Simulation summary

With HSE, we obtain for RbNbCl6(11-20) [R-3m] (19.2 Å thick film) an electron affinity of 4.97 eV.
Calculations on CuHgInTe3(010) [Cm] (11.1 Å thick film) with MGGAC yield an electron affinity of 3.85 eV.
Calculations on Y2VIrRh2 [C2/m] with PET-OMAD-S (machine-learned potential) yield an energy of formation of -0.70 eV/atom.
Calculations on BaPdAgZn(11-20) [R3m] (6.7 Å thick film) with r²SCAN yield a work function of 3.07 eV.
With PET-MAD-S 1.6 (machine-learned potential), we obtain for a neutral Al-on-Sb antisite (8-fold site) in Nb2AlSb3 [P-4m2] (24-atom cell, from the pure elements) a defect formation energy of -0.10 eV.
Calculations on Cd8TeSe4S3 [P3m1] with PET-OMAD-S+D3(BJ) (machine-learned potential) yield an energy of formation of -0.51 eV/atom.
Calculations on a (001) thin film of TiNiAl2 (slab thickness of about 12 Å, indexed in the ordered cell, Al atoms nearest the surface replaced with Ag) with optB86b-vdW yield a density of states within about 0.2 eV of the Fermi level of 0.624 states/eV per atom.
With r²SCAN, we obtain for a (110) thin film of V2Ga (≈11 Å thick, Ga → Ge substitution at the outermost Ga sites) (remark: doubtful) a work function of 4.39 eV.
Calculations on V3Se3S [Cm] with r²SCAN yield an energy of formation of -1.08 eV/atom.
With r2SCAN+D3(BJ), we obtain for a nanosheet of InAlS2Se [Cmc2_1] (number of layers: 2) an electron affinity of 4.53 eV.
Calculations on Mg substituting for Pt in 1T-PtSe2 [P-3m1] (16.7% Mg) with rVV10 yield a density of states within about 0.4 eV of the Fermi level of 0.350 states/eV per atom.
Calculations on a neutral Pb-on-S antisite (site 1 of 3) in Pb8S7Se [Cmmm] (32-atom cell, from the pure elements) with HSE (remark: doubtful: it includes the strain energy of another functional's geometry) yield a defect formation energy of 3.53 eV.
Calculations on Sc2InAlN4 [P4/mmm] with DFT-LDA (remark: doubtful: it includes the strain energy of another functional's geometry) yield an energy of formation of -1.49 eV/atom.
Calculations on Zr-site Al in ZrTiSe4 [P2/m] (1 in every 4 substituted) with HSE06+D3(BJ) yield a density of states within about 0.4 eV of the Fermi level of 0.179 states/eV per atom.
With SCAN+rVV10, we obtain for neutral interstitial H in K2NaCoN6O12 [Fm-3] (periodic cell with 44 atoms) a net spin moment of the cell of 1.001 μB and a largest spin moment on one atom of 0.344 μB.
With r²SCAN, we obtain for V2TiO5(001) [Cmcm] (4.9 Å thick film) an ionization energy of 3.94 eV.
With GGA-PBEsol, we obtain for Cd substituting for Sr in scheelite-type SrMoO4 [I41/a] (1 in 4) a substitution energy of 5.31 eV.
Calculations on a neutral W-on-Al antisite (next to 6 Al and 6 V) in V3WAl2C2 [P3m1] (32-atom cell) with HSE yield a density of states within about 0.4 eV of the Fermi level of 0.428 states/eV per atom.
With GGA-PBEsol, we obtain for a neutral Sr antisite on the Ba site in Ba3SrAu4 [Im-3m] (relative to the pure elements, supercell of 32 atoms) a defect formation energy of -0.01 eV.
With HSE, we obtain for the (010) surface of eta-AuSn4 [Ccce] (5.9 Å film) a work function of 3.75 eV.
With HSE, we obtain for Al-site Ge in LaAg6Al2 [P4/mmm] (1 in every 8 substituted) a substitution energy of -0.38 eV.
With rVV10, we obtain for Fe substituting for Sb (site 2 of 3) in hexagonal Sb2Te [P-3m1] (1 in 24) a substitution energy of 1.05 eV.
Calculations on VW [P4/nmm] with r2SCAN+SOC yield a density of states within about 0.2 eV of the Fermi level of 0.868 states/eV per atom and a mean Fermi velocity of 4.866 10⁵ m/s.
Calculations on HgGaSbTe [R3m] with r²SCAN yield a lattice constant a of 4.453 Å and a lattice constant c of 22.31 Å.